First-principles data

Formula; Symmetry; System; Method; Remark; Result; experiment
CaCu3Ti2; #123; same cell size and shape as CaTi2Ir3; DFT (LDA); -; net magnetic moment μ 0.10 μ_B/atom; -
Au4P2Sr; #166; -; PET-MAD-S 1.6 (machine-learned potential); -; heat of formation -0.31 eV per atom; -
HfMoO6V2; #146; -; PET-OMat-S (machine-learned potential); -; "stiffness matrix element C44 81.15 GPa; Poisson's ratio (Voigt–Reuss–Hill average) 0.320; longitudinal sound velocity vl (polycrystalline) 6.320 km s⁻¹; polycrystalline shear wave velocity 3.249 km s⁻¹; Debye temperature from elastic constants 474.4 K"; -
P2Zn; #98; -; SCAN; doubtful: it includes the strain energy of another functional's geometry; heat of formation -0.20 eV per atom; P2Zn (phase not stated): formation enthalpy = -101.7 kJ/mol (298 K, relative to white phosphorus)
GaAlBAs3; C2221; -; DFT-r2SCAN; without LO-TO splitting; highest optical phonon frequency at Γ 587 cm^-1; -
InAl3P3Sb; Pmm2; -; BLYP; -; calculated lowest direct band-gap energy E_dir 1.150 eV; -
TiSi2-type Al2Ru; -; under uniaxial strain of -0.75% in the [010] direction; PBEsol+DMFT; -; "largest persistent d-electron local moment in the paramagnet 0.050 Bohr magnetons; largest instantaneous d-shell magnetic moment 1.397 Bohr magnetons"; -
Ca2GeMg2Si; #26; -; DFT-HSE06; -; calculated lowest direct band-gap energy E_dir 0.351 eV; -
AsAu2O8P; #5; under uniaxial strain of +1.2% in the [010] direction; PET-OMat-S (machine-learned potential); doubtful: it relaxed to a cell whose proportions differ from the given one's by over 8%; "E(ε) − E(0) 0.040 meV per atom; uniaxial stress (tension positive) 0.077 GPa"; -
Ti6MoSn; Pm-3; -; optB88-vdW; -; volume 17.1 Å3/atom; -
AgLiMoO4; #82; -; DD-r2SCANH; -; calculated lowest direct band-gap energy E_dir 6.079 eV; -
B2MgS2Se2; #8; -; PET-OMat-S+D3(BJ) (machine-learned potential); -; bulk modulus 38 GPa; -